Computed values

| Compound | Symmetry | Case | Method | Remark | Formation energy [eV] |
|---|---|---|---|---|---|
| ordered Cd₀.₅Zn₀.₅Te | #115 | neutral Te vacancy (V_{Te}), 32-atom supercell, referenced to the pure elements | DFT-PBE | doubtful: it includes the strain energy of another functional's geometry | 1.86 |
| InAl₅ | #12 | neutral Al vacancy (V_{Al}) (site 1 of 3), 36-atom supercell, In-rich conditions | PET-MAD-S 1.6 (machine-learned potential) | - | 0.45 |
| ordered Hf₀.₇₅Zr₀.₂₅O₂ | #111 | neutral O vacancy (V_{O}) (next to 2 Hf), 24-atom supercell, referenced to the pure elements | DFT-PBEsol | doubtful: it includes the strain energy of another functional's geometry | 6.49 |
| Ti₃IrSi₄ | #26 | neutral Si vacancy (V_{Si}) (site 1 of 4), 32-atom supercell, referenced to the pure elements | SevenNet-l3i5 (machine-learned potential) | - | 1.46 |
| rock-salt RbBr | Fm-3m | neutral H interstitial, 32-atom cell, Br-rich | DFT-PBE | - | 2.49 |
| TiSiC₂ | #186 | neutral C vacancy (V_{C}) (next to 3 Si and 1 Ti), 32-atom supercell, referenced to the pure elements | PET-MAD-S 1.6 (machine-learned potential) | - | 1.90 |
| Mg₂Sn₃O₈ | #186 | neutral Mg vacancy (V_{Mg}) (4-fold site), 26-atom supercell, referenced to the pure elements | DFT-PBE | - | 8.33 |
| ordered Cd₀.₅Hg₀.₅Se | #115 | neutral antisite Hg on the Cd sublattice (Hg_{Cd}), 32-atom supercell, referenced to the pure elements | vdW-DF-C09 | doubtful: it includes the strain energy of another functional's geometry | 0.61 |